1. NaPO3NH3 in P63, Na vacancy: r2SCAN with HSE06 band edges (remark: further charges may be stable) unpaired electrons (charge 0) 1, unpaired electrons (charge -1) 0.00
2. Sr2In2O5 in C2/m, native O interstitial: r2SCAN with HSE06 band edges unpaired electrons (charge +1) 1, unpaired electrons (charge 0) 0.00, unpaired electrons (charge -1) 1, unpaired electrons (charge -2) 0.00
3. titanite-type CaAlSiO4F, substitutional B impurity at the Si site: r2SCAN with HSE06 band edges (remark: further charges may be stable) unpaired electrons (charge 0) 1, unpaired electrons (charge -1) 0.00
4. Ba2InSbO6 in Fm-3m, Si on Sb's site: r2SCAN with HSE06 band edges (remark: further charges may be stable) unpaired electrons (charge 0) 1, unpaired electrons (charge -1) 0.00
5. BaGa2Se4 in Cccm, substitutional La impurity at the Ba site: r2SCAN+rVV10 with HSE06 band edges (remark: further charges may be stable) unpaired electrons (charge +1) 0.00, unpaired electrons (charge 0) 1
6. CdAl4As4Se in R3m, Al vacancy, 3a position with (x, y, z) = (0, 0, 0.59): r2SCAN with HSE06 band edges (remark: further charges may be stable) unpaired electrons (charge +1) 0.00, unpaired electrons (charge 0) 1, unpaired electrons (charge -2) 1, unpaired electrons (charge -3) 0.00
7. gudmundite (FeSbS), substitutional As impurity at the S site: r2SCAN with HSE06 band edges unpaired electrons (charge 0) 1, unpaired electrons (charge -1) 0.00
8. Sr2Zr3O8 in C2/m, F on O's site, site 8j at 0.1 0.22 0.89: r2SCAN with HSE06 band edges (remark: further charges may be stable) unpaired electrons (charge +1) 0.00, unpaired electrons (charge 0) 1
9. Cs2LiScCl6 in R-3m, Sc on the Li site: r2SCAN+rVV10 with HSE06 band edges (remark: further charges may be stable) unpaired electrons (charge +2) 0.00, unpaired electrons (charge +1) 1
10. ScNbO4 in Pnc2, substitutional Mg impurity at the Sc site: r2SCAN with HSE06 band edges unpaired electrons (charge +2) 1, unpaired electrons (charge +1) 0.00, unpaired electrons (charge 0) 1, unpaired electrons (charge -1) 0.00
11. rhombohedral YOF in R-3m, O vacancy: r2SCAN with HSE06 band edges (remark: further charges may be stable) unpaired electrons (charge +2) 0.00, unpaired electrons (charge +1) 1, unpaired electrons (charge 0) 0.00, unpaired electrons (charge -1) 1, unpaired electrons (charge -2) 0.00
12. α-NaFeO2-type SrHfN2 in R-3m, C on N's site: r2SCAN with HSE06 band edges (remark: further charges may be stable) unpaired electrons (charge +3) 0.00, unpaired electrons (charge 0) 1, unpaired electrons (charge -1) 0.00